Relaxed structures from a DFT study of a Ga vacancy near the interface of pseudomorphic Al0.5Ga0.5N on GaN(0001)

They can include metastable forms and reference structures, such as a clean host or a free molecule. Learned potentials proposed many of the starting structures, and made any amorphous part.

A periodic cell (Al40Ga119N160, charge +1), relaxed in r2SCAN:
319
Lattice="12.7344 0 0 0 11.0283 0 0 0 25.6158" pbc="T T T"
N 0.01 1.841 0.734
N 3.188 1.84 0.688
N 6.373 1.841 0.732
N 9.556 1.839 0.686
N 1.598 4.596 0.688
N 4.784 4.599 0.733
N 7.965 4.596 0.685
N 11.154 4.598 0.733
N 0.007 7.353 0.688
N 3.191 7.357 0.734
N 6.372 7.355 0.685
N 9.561 7.354 0.731
N 1.601 10.114 0.735
N 4.778 10.112 0.687
N 7.966 10.113 0.73
N 11.15 10.111 0.687
Ga 4.775 0.92 1.344
Ga 11.146 0.919 1.343
Ga 3.186 3.676 1.343
Ga 9.555 3.676 1.34
Ga 1.595 6.431 1.345
Ga 7.962 6.434 1.338
Ga 0.004 9.189 1.345
Ga 6.367 9.192 1.34
Ga 9.564 9.196 1.35
Ga 1.605 0.925 1.359
Ga 7.97 0.926 1.352
Ga 0.015 3.681 1.358
Ga 6.38 3.682 1.352
Ga 4.787 6.441 1.354
Ga 11.158 6.438 1.354
Ga 3.195 9.196 1.359
N 1.609 0.929 3.322
N 4.783 0.928 3.31
N 7.972 0.93 3.312
N 11.159 0.925 3.309
N 0.023 3.682 3.32
N 3.198 3.683 3.309
N 6.385 3.684 3.312
N 9.569 3.683 3.305
N 1.607 6.434 3.312
N 4.791 6.444 3.314
N 7.972 6.441 3.302
N 11.164 6.44 3.315
N 0.016 9.194 3.311
N 3.198 9.198 3.322
N 6.375 9.201 3.305
N 9.567 9.199 3.309
Ga 0.016 1.845 3.949
Ga 6.378 1.846 3.94
Ga 9.567 1.845 3.937
Ga 4.793 4.604 3.933
Ga 7.979 4.604 3.935
Ga 11.164 4.6 3.941
Ga 0.021 7.357 3.948
Ga 3.197 7.358 3.945
Ga 6.384 7.364 3.936
Ga 9.569 7.359 3.931
Ga 1.605 10.119 3.948
Ga 4.788 10.122 3.946
Ga 7.973 10.117 3.932
Ga 11.159 10.115 3.94
Ga 3.198 1.851 3.952
Ga 1.614 4.6 3.952
N 0.024 1.849 5.921
N 9.571 1.847 5.898
N 3.201 1.866 5.924
N 6.377 1.851 5.91
N 1.63 4.597 5.924
N 4.806 4.612 5.897
N 7.989 4.607 5.897
N 11.181 4.6 5.909
N 0.035 7.356 5.915
N 3.202 7.359 5.916
N 6.391 7.372 5.898
N 9.58 7.362 5.894
N 1.612 10.129 5.917
N 4.788 10.133 5.913
N 7.978 10.123 5.894
N 11.166 10.115 5.902
Ga 7.975 0.932 6.524
Ga 11.16 0.924 6.528
Ga 6.394 3.696 6.524
Ga 9.582 3.685 6.523
Ga 4.806 6.446 6.525
Ga 7.986 6.45 6.517
Ga 11.168 6.441 6.531
Ga 0.022 9.197 6.537
Ga 3.201 9.201 6.536
Ga 6.384 9.212 6.525
Ga 9.568 9.201 6.523
Ga 1.618 0.938 6.556
Ga 4.782 0.942 6.551
Ga 0.037 3.685 6.554
Ga 3.233 3.703 6.553
Ga 1.619 6.428 6.554
N 7.966 0.941 8.487
N 11.158 0.919 8.488
N 1.633 0.953 8.541
N 4.759 0.964 8.533
N 0.067 3.684 8.538
N 3.289 3.732 8.547
N 6.414 3.704 8.49
N 9.598 3.685 8.482
N 1.63 6.398 8.537
N 11.176 6.439 8.494
N 4.82 6.461 8.492
N 7.991 6.457 8.474
N 0.029 9.188 8.501
N 3.201 9.197 8.501
N 6.376 9.23 8.485
N 9.564 9.204 8.485
Ga 0.002 1.833 9.135
Ga 9.566 1.848 9.112
Ga 6.379 1.865 9.111
Ga 8.016 4.622 9.1
Ga 11.185 4.602 9.124
Ga 0.038 7.342 9.128
Ga 3.215 7.356 9.116
Ga 6.412 7.395 9.102
Ga 9.582 7.366 9.112
Ga 1.614 10.12 9.129
Ga 4.781 10.141 9.123
Ga 7.974 10.132 9.116
Ga 11.161 10.107 9.117
Ga 3.195 1.927 9.182
Ga 1.683 4.558 9.182
Ga 4.881 4.657 9.204
N 9.537 1.841 11.067
N 12.68 1.793 11.086
N 6.318 1.923 11.067
N 8.002 4.627 11.052
N 11.186 4.581 11.083
N 0.079 7.281 11.086
N 3.241 7.295 11.073
N 6.404 7.402 11.054
N 9.587 7.358 11.07
N 1.611 10.11 11.088
N 7.949 10.142 11.075
N 11.158 10.077 11.073
N 4.743 10.196 11.081
N 3.047 2.108 11.248
N 1.775 4.337 11.251
Ga 6.322 3.805 11.611
Ga 4.867 6.342 11.614
Ga 1.522 0.916 11.744
Ga 11.098 0.881 11.721
Ga 4.741 1.024 11.74
Ga 7.927 0.96 11.698
Ga 12.722 3.597 11.745
Ga 9.559 3.674 11.711
Ga 1.682 6.357 11.744
Ga 11.17 6.422 11.71
Ga 7.987 6.46 11.697
Ga 0.017 9.152 11.716
Ga 3.203 9.174 11.707
Ga 6.35 9.234 11.709
Ga 9.544 9.195 11.701
N 3.009 3.567 11.794
N 3.011 3.572 13.394
N 7.952 0.936 13.644
N 6.348 3.7 13.579
N 4.79 6.41 13.581
N 3.199 9.182 13.65
N 1.56 0.886 13.673
N 4.711 0.897 13.674
N 11.069 0.875 13.681
N 9.482 3.645 13.67
N 12.698 3.654 13.674
N 1.549 6.385 13.678
N 7.915 6.411 13.657
N 11.156 6.433 13.656
N 12.681 9.141 13.675
N 6.31 9.165 13.666
N 9.556 9.198 13.651
Al 3.122 1.782 14.207
Ga 6.339 1.846 14.25
Al 1.517 4.564 14.208
Ga 4.72 4.565 14.168
Al 7.922 4.593 14.23
Al 6.349 7.335 14.229
Al 9.516 1.826 14.261
Ga 12.682 1.802 14.299
Ga 11.094 4.583 14.284
Ga 3.182 7.325 14.252
Ga 9.534 7.344 14.271
Al 12.714 7.328 14.262
Ga 1.566 10.064 14.283
Al 4.755 10.095 14.255
Ga 7.936 10.104 14.268
Al 11.118 10.085 14.264
N 3.118 1.819 16.1
N 1.544 4.545 16.102
N 4.752 4.582 16.142
N 7.891 4.562 16.125
N 6.306 7.315 16.123
N 4.719 10.082 16.143
N 6.37 1.85 16.203
N 9.492 1.806 16.151
N 12.733 1.833 16.239
N 11.144 4.598 16.232
N 12.685 7.312 16.151
N 3.198 7.35 16.204
N 9.559 7.356 16.224
N 1.603 10.105 16.23
N 7.965 10.115 16.222
N 11.091 10.071 16.154
Al 1.573 0.906 16.787
Ga 4.74 0.91 16.779
Al 7.936 0.911 16.79
Ga 11.103 0.895 16.81
Ga 3.147 3.653 16.789
Al 6.336 3.669 16.766
Ga 9.509 3.659 16.798
Al 12.715 3.661 16.787
Ga 1.57 6.404 16.782
Al 4.756 6.411 16.766
Ga 7.926 6.415 16.787
Al 11.125 6.422 16.799
Al 3.172 9.175 16.791
Ga 6.336 9.17 16.79
Al 9.532 9.179 16.797
Ga 12.706 9.166 16.807
N 1.615 0.928 18.677
N 4.723 0.893 18.738
N 7.972 0.931 18.681
N 3.134 3.645 18.74
N 0.022 3.688 18.678
N 6.377 3.691 18.661
N 1.547 6.397 18.74
N 4.795 6.433 18.661
N 7.909 6.404 18.745
N 11.162 6.444 18.688
N 3.205 9.194 18.681
N 6.317 9.158 18.747
N 9.568 9.201 18.687
N 11.092 0.889 18.762
N 9.497 3.648 18.753
N 12.688 9.159 18.76
Al 3.163 1.824 19.327
Ga 6.354 1.837 19.322
Al 9.526 1.826 19.33
Ga 12.728 1.832 19.328
Al 1.572 4.581 19.327
Ga 4.765 4.588 19.327
Al 7.933 4.583 19.322
Ga 11.133 4.589 19.328
Ga 3.179 7.34 19.322
Al 6.345 7.336 19.32
Ga 9.541 7.346 19.33
Al 12.718 7.336 19.328
Ga 1.587 10.102 19.329
Al 4.755 10.097 19.321
Ga 7.948 10.104 19.329
Al 11.122 10.095 19.334
N 3.139 1.812 21.217
N 9.505 1.811 21.221
N 1.549 4.567 21.218
N 7.911 4.567 21.214
N 6.32 7.324 21.213
N 12.693 7.323 21.219
N 4.731 10.084 21.214
N 11.099 10.081 21.224
N 0.024 1.849 21.288
N 6.387 1.852 21.283
N 4.796 4.606 21.285
N 11.165 4.605 21.289
N 3.208 7.362 21.284
N 9.572 7.363 21.291
N 1.616 10.121 21.289
N 7.98 10.121 21.289
Al 1.589 0.915 21.865
Ga 4.758 0.908 21.862
Al 7.953 0.916 21.863
Ga 11.125 0.908 21.864
Ga 3.166 3.664 21.865
Al 6.362 3.673 21.863
Ga 9.532 3.665 21.862
Al 12.731 3.672 21.864
Ga 1.577 6.421 21.864
Al 4.772 6.429 21.863
Ga 7.94 6.421 21.861
Al 11.14 6.429 21.863
Al 3.182 9.186 21.861
Ga 6.348 9.178 21.86
Al 9.546 9.187 21.865
Ga 12.719 9.178 21.864
N 1.627 0.938 23.761
N 4.739 0.897 23.822
N 7.992 0.939 23.759
N 11.108 0.898 23.824
N 0.036 3.695 23.76
N 3.148 3.654 23.824
N 6.401 3.695 23.759
N 9.515 3.655 23.823
N 1.558 6.41 23.824
N 7.923 6.411 23.822
N 4.81 6.452 23.759
N 11.179 6.452 23.76
N 3.219 9.208 23.758
N 6.33 9.168 23.821
N 9.585 9.209 23.761
N 12.7 9.168 23.825
Ga 0.005 1.839 24.394
Al 3.18 1.834 24.402
Ga 6.37 1.839 24.392
Al 9.548 1.835 24.4
Al 1.589 4.592 24.402
Ga 4.78 4.596 24.394
Al 7.956 4.592 24.4
Ga 11.148 4.596 24.393
Al 6.364 7.349 24.4
Al 12.732 7.349 24.402
Ga 3.188 7.354 24.394
Ga 9.556 7.353 24.391
Ga 1.597 10.11 24.394
Al 4.771 10.106 24.401
Ga 7.963 10.111 24.391
Al 11.141 10.106 24.401

A periodic cell (Al40Ga119N160, net moment 3 μB), relaxed in r2SCAN:
319
Lattice="12.7344 0 0 0 11.0283 0 0 0 25.6158" pbc="T T T"
N 0.001 1.84 0.728
N 3.182 1.838 0.682
N 6.369 1.84 0.728
N 9.549 1.838 0.682
N 1.59 4.595 0.682
N 4.777 4.597 0.728
N 7.957 4.595 0.682
N 11.144 4.597 0.728
N 3.185 7.354 0.728
N 6.365 7.352 0.682
N 9.552 7.354 0.729
N 12.732 7.352 0.682
N 1.593 10.111 0.728
N 4.774 10.109 0.682
N 7.961 10.111 0.728
N 11.14 10.109 0.683
Ga 1.597 0.923 1.349
Ga 4.77 0.917 1.337
Ga 7.964 0.923 1.35
Ga 11.136 0.917 1.338
Ga 0.005 3.68 1.349
Ga 3.178 3.674 1.337
Ga 6.372 3.68 1.349
Ga 9.545 3.674 1.338
Ga 1.586 6.431 1.337
Ga 4.78 6.437 1.349
Ga 7.953 6.431 1.338
Ga 3.188 9.195 1.349
Ga 6.362 9.188 1.338
Ga 12.729 9.188 1.338
Ga 11.147 6.437 1.351
Ga 9.556 9.194 1.351
N 1.593 0.921 3.304
N 4.773 0.918 3.296
N 7.961 0.92 3.304
N 11.139 0.918 3.297
N 0.001 3.678 3.304
N 3.181 3.676 3.296
N 6.369 3.678 3.304
N 9.549 3.676 3.297
N 1.589 6.434 3.296
N 4.777 6.436 3.304
N 7.957 6.433 3.297
N 11.144 6.435 3.305
N 3.185 9.193 3.303
N 6.365 9.19 3.297
N 9.552 9.192 3.306
N 12.732 9.19 3.297
Ga 3.184 1.839 3.933
Ga 6.367 1.838 3.93
Ga 9.551 1.839 3.937
Ga 12.732 1.838 3.93
Ga 1.592 4.597 3.933
Ga 4.775 4.596 3.929
Ga 7.96 4.597 3.936
Ga 11.141 4.596 3.933
Ga 0 7.354 3.936
Ga 3.182 7.354 3.93
Ga 6.369 7.354 3.936
Ga 9.55 7.352 3.935
Ga 1.59 10.109 3.932
Ga 4.776 10.11 3.935
Ga 7.958 10.109 3.934
Ga 11.143 10.11 3.937
N 3.183 1.838 5.89
N 6.368 1.837 5.886
N 9.551 1.839 5.893
N 12.732 1.838 5.887
N 1.591 4.597 5.89
N 4.776 4.597 5.888
N 7.96 4.596 5.892
N 11.141 4.596 5.891
N -0.001 7.354 5.893
N 3.183 7.356 5.887
N 6.369 7.354 5.892
N 9.55 7.352 5.893
N 1.591 10.109 5.89
N 4.775 10.11 5.892
N 7.959 10.109 5.892
N 11.142 10.11 5.894
Ga 1.589 0.919 6.521
Ga 4.777 0.92 6.521
Ga 7.959 0.919 6.526
Ga 11.142 0.919 6.527
Ga 3.183 3.678 6.513
Ga 6.369 3.675 6.519
Ga 9.551 3.677 6.527
Ga 12.732 3.675 6.521
Ga 1.592 6.437 6.522
Ga 4.774 6.437 6.52
Ga 7.958 6.434 6.528
Ga 11.142 6.433 6.528
Ga 0 9.191 6.528
Ga 3.182 9.193 6.527
Ga 6.367 9.191 6.527
Ga 9.55 9.19 6.527
N 1.588 0.922 8.477
N 4.778 0.923 8.474
N 7.958 0.918 8.485
N 11.141 0.918 8.483
N -0.001 3.673 8.477
N 3.183 3.678 8.476
N 6.367 3.673 8.475
N 9.55 3.676 8.484
N 1.595 6.437 8.475
N 4.771 6.438 8.475
N 7.956 6.432 8.485
N 11.143 6.432 8.488
N 0 9.191 8.484
N 3.182 9.196 8.487
N 6.365 9.191 8.484
N 9.549 9.188 8.486
Ga 6.366 1.838 9.117
Ga 9.551 1.838 9.116
Ga 12.732 1.838 9.117
Ga 3.184 1.851 9.102
Ga 1.601 4.593 9.104
Ga 4.766 4.592 9.099
Ga 7.956 4.593 9.117
Ga 11.144 4.592 9.121
Ga 9.549 7.349 9.121
Ga 0.004 7.352 9.119
Ga 3.182 7.356 9.117
Ga 6.364 7.352 9.118
Ga 1.589 10.115 9.121
Ga 4.776 10.117 9.118
Ga 7.957 10.107 9.119
Ga 11.143 10.108 9.117
N 3.186 1.657 11.015
N 1.436 4.69 11.016
N 4.939 4.692 11.012
N 6.374 1.832 11.077
N 9.552 1.837 11.073
N 12.721 1.832 11.078
N 7.966 4.593 11.074
N 11.134 4.589 11.081
N 9.547 7.346 11.08
N 3.18 7.367 11.078
N 6.37 7.361 11.074
N 12.733 7.359 11.075
N 1.58 10.108 11.081
N 4.784 10.112 11.075
N 7.959 10.106 11.079
N 11.139 10.109 11.073
Ga 1.568 0.926 11.725
Ga 4.798 0.925 11.737
Ga 7.966 0.915 11.709
Ga 11.134 0.913 11.72
Ga 6.378 3.654 11.725
Ga 9.549 3.669 11.721
Ga 12.728 3.656 11.725
Ga 7.954 6.428 11.717
Ga 11.145 6.43 11.707
Ga 1.604 6.453 11.736
Ga 4.761 6.458 11.725
Ga 3.183 9.207 11.709
Ga 6.37 9.192 11.722
Ga 9.551 9.186 11.708
Ga 12.726 9.191 11.721
N 1.615 0.933 13.667
N 4.752 0.895 13.69
N 7.99 0.937 13.663
N 11.109 0.901 13.687
N 0.022 3.692 13.667
N 6.404 3.691 13.666
N 9.517 3.656 13.687
N 1.557 6.427 13.69
N 7.926 6.414 13.684
N 4.806 6.46 13.666
N 11.172 6.451 13.661
N 3.214 9.211 13.663
N 6.338 9.172 13.687
N 9.581 9.208 13.661
N 12.698 9.174 13.687
N 3.151 3.659 13.853
Ga -0.001 1.839 14.288
Al 3.184 1.826 14.255
Ga 6.369 1.838 14.288
Al 9.55 1.838 14.27
Al 1.58 4.604 14.254
Ga 4.776 4.597 14.259
Al 7.96 4.595 14.27
Ga 11.138 4.597 14.282
Ga 3.183 7.356 14.287
Al 6.369 7.353 14.269
Ga 9.55 7.352 14.279
Al 12.729 7.356 14.27
Ga 1.59 10.107 14.282
Al 4.777 10.106 14.271
Ga 7.961 10.11 14.282
Al 11.139 10.11 14.269
N 3.15 1.807 16.164
N 9.516 1.819 16.165
N 0.027 1.855 16.243
N 6.397 1.855 16.243
N 1.546 4.583 16.164
N 4.811 4.617 16.237
N 7.926 4.576 16.164
N 11.168 4.613 16.239
N 6.335 7.335 16.163
N 12.697 7.335 16.164
N 3.212 7.371 16.242
N 9.579 7.37 16.238
N 1.618 10.124 16.24
N 4.742 10.088 16.165
N 7.988 10.127 16.239
N 11.107 10.091 16.164
Al 1.594 0.919 16.805
Ga 4.767 0.913 16.809
Al 7.963 0.921 16.806
Ga 11.132 0.914 16.811
Al 0 3.68 16.804
Ga 3.174 3.672 16.785
Al 6.37 3.68 16.803
Ga 9.541 3.671 16.81
Ga 1.581 6.43 16.808
Al 4.78 6.436 16.802
Ga 7.95 6.428 16.809
Al 11.144 6.436 16.804
Al 3.187 9.194 16.806
Ga 6.359 9.185 16.81
Al 9.554 9.193 16.804
Ga 12.723 9.186 16.81
N 1.624 0.939 18.698
N 7.993 0.939 18.699
N 0.032 3.696 18.698
N 6.402 3.696 18.697
N 4.809 6.455 18.697
N 11.176 6.454 18.698
N 3.217 9.212 18.699
N 9.584 9.21 18.698
N 4.743 0.9 18.768
N 11.108 0.9 18.769
N 3.15 3.658 18.756
N 9.517 3.658 18.768
N 1.558 6.416 18.768
N 7.926 6.415 18.767
N 6.334 9.172 18.768
N 12.7 9.172 18.768
Ga 0.006 1.843 19.337
Al 3.178 1.838 19.331
Ga 6.374 1.843 19.337
Al 9.545 1.836 19.338
Al 1.588 4.592 19.331
Ga 4.779 4.598 19.332
Al 7.953 4.593 19.337
Ga 11.149 4.6 19.338
Al 6.361 7.349 19.336
Al 12.728 7.35 19.337
Ga 3.19 7.357 19.337
Ga 9.557 7.357 19.338
Ga 1.598 10.114 19.338
Al 4.77 10.107 19.337
Ga 7.966 10.114 19.338
Al 11.136 10.107 19.337
N 3.147 1.819 21.225
N 9.514 1.818 21.229
N 1.556 4.575 21.225
N 7.923 4.575 21.228
N 6.331 7.332 21.228
N 12.698 7.332 21.228
N 4.739 10.089 21.229
N 11.106 10.089 21.229
N 0.03 1.857 21.298
N 6.398 1.857 21.298
N 4.805 4.614 21.295
N 11.173 4.614 21.299
N 3.214 7.371 21.298
N 9.581 7.371 21.299
N 1.622 10.128 21.299
N 7.99 10.128 21.299
Al 1.596 0.923 21.867
Ga 4.765 0.915 21.866
Al 7.962 0.922 21.868
Ga 11.133 0.914 21.867
Al 0.004 3.68 21.867
Ga 3.174 3.672 21.865
Al 6.37 3.68 21.867
Ga 9.541 3.672 21.867
Ga 1.582 6.428 21.865
Al 4.779 6.436 21.867
Ga 7.949 6.428 21.867
Al 11.146 6.436 21.868
Al 3.187 9.193 21.868
Ga 6.357 9.185 21.867
Al 9.554 9.193 21.869
Ga 12.725 9.185 21.867
N 1.627 0.941 23.762
N 4.74 0.9 23.825
N 7.994 0.941 23.763
N 11.108 0.9 23.826
N 0.035 3.698 23.762
N 3.149 3.657 23.824
N 6.402 3.698 23.762
N 9.516 3.657 23.826
N 1.557 6.414 23.825
N 7.924 6.414 23.826
N 4.811 6.455 23.762
N 11.178 6.455 23.763
N 3.219 9.212 23.762
N 6.332 9.171 23.826
N 9.586 9.212 23.763
N 12.699 9.171 23.826
Ga 0.005 1.842 24.392
Al 3.18 1.837 24.399
Ga 6.372 1.842 24.392
Al 9.547 1.837 24.4
Al 1.589 4.594 24.399
Ga 4.78 4.599 24.392
Al 7.955 4.594 24.4
Ga 11.147 4.599 24.392
Ga 3.188 7.356 24.391
Al 6.364 7.351 24.4
Ga 9.555 7.356 24.393
Al 12.731 7.351 24.4
Ga 1.596 10.113 24.392
Al 4.772 10.108 24.399
Ga 7.963 10.113 24.393
Al 11.139 10.108 24.401

A periodic cell (Al40Ga119N160, net moment 1 μB), relaxed in r2SCAN:
319
Lattice="12.7344 0 0 0 11.0283 0 0 0 25.6158" pbc="T T T"
N 0.011 1.837 0.73
N 3.189 1.834 0.682
N 6.376 1.835 0.727
N 9.559 1.834 0.681
N 1.599 4.591 0.683
N 4.785 4.593 0.728
N 7.967 4.59 0.682
N 11.156 4.592 0.729
N 0.008 7.346 0.685
N 3.192 7.348 0.728
N 6.372 7.347 0.681
N 9.563 7.348 0.728
N 1.602 10.107 0.73
N 4.78 10.105 0.681
N 7.968 10.106 0.725
N 11.151 10.105 0.682
Ga 4.777 0.913 1.342
Ga 7.973 0.918 1.349
Ga 11.148 0.913 1.342
Ga 3.187 3.669 1.344
Ga 9.557 3.67 1.342
Ga 1.596 6.424 1.347
Ga 7.963 6.426 1.339
Ga 0.004 9.181 1.343
Ga 6.37 9.183 1.338
Ga 1.607 0.919 1.358
Ga 0.018 3.676 1.359
Ga 6.381 3.676 1.352
Ga 4.788 6.432 1.355
Ga 11.159 6.431 1.357
Ga 3.197 9.187 1.355
Ga 9.566 9.19 1.35
N 1.613 0.915 3.315
N 4.788 0.912 3.302
N 7.98 0.914 3.303
N 11.163 0.912 3.303
N 0.029 3.672 3.316
N 3.202 3.668 3.304
N 6.389 3.672 3.307
N 9.575 3.669 3.303
N 1.611 6.418 3.31
N 4.793 6.426 3.311
N 7.976 6.426 3.299
N 11.168 6.424 3.314
N 0.017 9.177 3.304
N 3.201 9.179 3.311
N 6.382 9.181 3.297
N 9.572 9.184 3.305
Ga 0.02 1.834 3.949
Ga 6.385 1.83 3.935
Ga 9.572 1.831 3.94
Ga 4.794 4.586 3.942
Ga 7.983 4.588 3.939
Ga 11.171 4.585 3.949
Ga 6.386 7.345 3.939
Ga 9.572 7.344 3.935
Ga 1.61 10.101 3.941
Ga 4.793 10.101 3.938
Ga 7.977 10.101 3.932
Ga 11.164 10.102 3.941
Ga 3.204 1.836 3.954
Ga 1.62 4.584 3.962
Ga 0.026 7.341 3.953
Ga 3.2 7.34 3.951
N 0.028 1.837 5.91
N 3.211 1.84 5.913
N 6.394 1.829 5.89
N 9.58 1.827 5.895
N 1.641 4.575 5.928
N 4.807 4.583 5.901
N 7.997 4.585 5.895
N 11.191 4.579 5.914
N 0.039 7.332 5.915
N 3.207 7.332 5.916
N 6.393 7.34 5.896
N 9.584 7.341 5.893
N 1.617 10.098 5.897
N 4.798 10.096 5.891
N 7.984 10.098 5.888
N 11.172 10.098 5.897
Ga 1.62 0.909 6.542
Ga 4.801 0.907 6.531
Ga 7.984 0.909 6.524
Ga 11.172 0.909 6.533
Ga 6.4 3.668 6.526
Ga 9.591 3.664 6.531
Ga 4.807 6.414 6.542
Ga 7.99 6.425 6.524
Ga 11.172 6.42 6.539
Ga 0.029 9.176 6.535
Ga 3.208 9.177 6.534
Ga 6.391 9.181 6.525
Ga 9.576 9.181 6.527
Ga 0.053 3.668 6.573
Ga 3.238 3.668 6.586
Ga 1.624 6.404 6.57
N 1.615 0.903 8.485
N 4.81 0.901 8.47
N 7.989 0.909 8.48
N 11.173 0.907 8.488
N 6.427 3.667 8.481
N 9.611 3.663 8.487
N 1.63 6.377 8.549
N 4.816 6.415 8.504
N 7.997 6.425 8.476
N 11.175 6.414 8.498
N 0.026 9.163 8.489
N 3.208 9.169 8.491
N 6.396 9.18 8.476
N 9.575 9.18 8.484
N 0.09 3.675 8.561
N 3.289 3.671 8.572
Ga 0.034 1.814 9.139
Ga 6.388 1.824 9.104
Ga 9.58 1.824 9.116
Ga 8.019 4.589 9.107
Ga 11.198 4.579 9.142
Ga 0.033 7.328 9.13
Ga 3.218 7.335 9.127
Ga 6.408 7.35 9.113
Ga 9.582 7.342 9.119
Ga 1.616 10.094 9.128
Ga 4.803 10.101 9.118
Ga 7.98 10.101 9.116
Ga 11.17 10.094 9.116
Ga 3.221 1.805 9.187
Ga 1.716 4.543 9.233
Ga 4.884 4.596 9.236
N 3.176 1.68 11.05
N 9.557 1.827 11.07
N 12.73 1.803 11.092
N 6.35 1.874 11.057
N 8 4.594 11.057
N 11.192 4.568 11.101
N 0.017 7.309 11.085
N 3.221 7.288 11.082
N 6.394 7.336 11.063
N 9.572 7.344 11.078
N 1.584 10.035 11.079
N 4.808 10.074 11.066
N 7.959 10.113 11.075
N 11.15 10.089 11.071
N 1.739 4.512 11.371
Ga 6.296 3.762 11.591
Ga 4.817 6.306 11.634
Ga 1.615 0.884 11.678
Ga 4.749 0.924 11.678
Ga 7.941 0.938 11.691
Ga 11.135 0.894 11.717
Ga 9.561 3.658 11.711
Ga 7.978 6.425 11.7
Ga 11.152 6.412 11.719
Ga 3.213 9.169 11.688
Ga 6.373 9.17 11.708
Ga 9.55 9.188 11.701
Ga 12.729 9.162 11.718
Ga 0.012 3.605 11.779
Ga 1.613 6.464 11.771
N 2.993 4.158 12.024
N 2.964 3.776 13.472
N 1.568 0.926 13.641
N 7.955 0.947 13.645
N 6.321 3.718 13.577
N 4.783 6.441 13.601
N 3.199 9.21 13.645
N 4.712 0.918 13.655
N 11.073 0.898 13.683
N 9.47 3.656 13.675
N 12.685 3.687 13.709
N 7.906 6.418 13.666
N 1.516 6.46 13.713
N 11.145 6.453 13.671
N 6.314 9.174 13.674
N 9.556 9.212 13.655
N 12.67 9.178 13.685
Al 3.124 1.855 14.126
Ga 6.327 1.857 14.226
Ga 4.713 4.611 14.21
Al 7.904 4.598 14.226
Al 6.343 7.352 14.233
Al 4.752 10.125 14.24
Al 9.515 1.839 14.257
Ga 12.695 1.822 14.285
Ga 11.073 4.6 14.292
Al 1.462 4.652 14.277
Ga 3.172 7.362 14.26
Ga 9.521 7.359 14.273
Al 12.689 7.378 14.282
Ga 1.571 10.107 14.26
Ga 7.932 10.117 14.263
Al 11.112 10.113 14.263
N 3.113 1.865 16.058
N 7.881 4.579 16.128
N 6.3 7.336 16.133
N 4.715 10.106 16.138
N 9.487 1.824 16.152
N 6.367 1.871 16.195
N 12.729 1.858 16.238
N 1.517 4.59 16.153
N 4.752 4.613 16.175
N 11.128 4.621 16.245
N 12.667 7.345 16.171
N 3.192 7.377 16.218
N 9.548 7.375 16.231
N 1.6 10.135 16.221
N 7.961 10.134 16.224
N 11.081 10.096 16.159
Al 1.578 0.939 16.763
Ga 4.728 0.942 16.75
Al 7.928 0.93 16.782
Ga 11.101 0.918 16.804
Ga 3.135 3.681 16.784
Al 6.33 3.685 16.768
Ga 9.497 3.676 16.796
Al 12.697 3.682 16.797
Ga 1.558 6.447 16.8
Al 4.75 6.439 16.776
Ga 7.917 6.431 16.786
Al 11.113 6.445 16.806
Al 3.167 9.204 16.783
Ga 6.329 9.193 16.783
Al 9.525 9.2 16.795
Ga 12.702 9.202 16.804
N 4.715 0.913 18.724
N 7.967 0.947 18.678
N 1.615 0.95 18.665
N 0.011 3.703 18.689
N 3.127 3.664 18.741
N 6.372 3.706 18.666
N 7.903 6.418 18.748
N 4.789 6.453 18.672
N 11.155 6.461 18.697
N 3.2 9.215 18.678
N 6.312 9.176 18.746
N 9.563 9.217 18.689
N 11.087 0.906 18.761
N 9.489 3.663 18.756
N 1.54 6.422 18.756
N 12.684 9.182 18.761
Al 3.16 1.843 19.319
Ga 6.347 1.85 19.313
Al 9.521 1.84 19.326
Ga 12.726 1.846 19.322
Al 1.565 4.599 19.325
Ga 4.759 4.604 19.323
Al 7.927 4.597 19.322
Ga 11.124 4.604 19.33
Ga 3.174 7.363 19.324
Al 6.34 7.354 19.319
Ga 9.533 7.362 19.329
Al 12.71 7.358 19.33
Ga 1.584 10.125 19.321
Al 4.751 10.117 19.311
Ga 7.943 10.12 19.323
Al 11.117 10.112 19.331
N 3.136 1.822 21.212
N 9.502 1.82 21.219
N 1.545 4.578 21.217
N 7.907 4.577 21.215
N 6.318 7.335 21.213
N 12.688 7.335 21.222
N 4.728 10.096 21.208
N 11.095 10.091 21.223
N 0.022 1.858 21.286
N 6.384 1.86 21.279
N 4.793 4.616 21.284
N 11.16 4.615 21.291
N 3.205 7.374 21.286
N 9.568 7.372 21.291
N 1.613 10.133 21.285
N 7.977 10.131 21.286
Al 1.587 0.925 21.861
Ga 4.755 0.918 21.857
Al 7.95 0.925 21.858
Ga 11.123 0.917 21.86
Ga 3.163 3.673 21.86
Al 6.359 3.681 21.859
Ga 9.528 3.674 21.86
Al 12.728 3.68 21.861
Ga 1.573 6.431 21.861
Al 4.769 6.438 21.86
Ga 7.936 6.43 21.86
Al 11.136 6.438 21.863
Al 3.179 9.198 21.857
Ga 6.345 9.189 21.855
Al 9.543 9.195 21.862
Ga 12.717 9.189 21.861
N 1.626 0.94 23.757
N 4.738 0.899 23.817
N 7.992 0.941 23.755
N 11.107 0.9 23.82
N 0.035 3.697 23.757
N 3.147 3.655 23.819
N 6.4 3.697 23.755
N 9.514 3.656 23.82
N 1.556 6.412 23.82
N 7.922 6.412 23.82
N 4.809 6.453 23.756
N 11.177 6.454 23.758
N 3.218 9.211 23.754
N 6.329 9.17 23.817
N 9.585 9.211 23.758
N 12.7 9.17 23.821
Ga 0.005 1.841 24.392
Al 3.18 1.836 24.399
Ga 6.37 1.841 24.39
Al 9.547 1.836 24.397
Al 1.588 4.593 24.4
Ga 4.779 4.598 24.391
Al 7.955 4.592 24.398
Ga 11.147 4.597 24.392
Al 6.362 7.35 24.397
Al 12.732 7.349 24.4
Ga 3.187 7.355 24.391
Ga 9.555 7.354 24.391
Ga 1.597 10.112 24.392
Al 4.771 10.107 24.397
Ga 7.962 10.112 24.388
Al 11.14 10.107 24.398
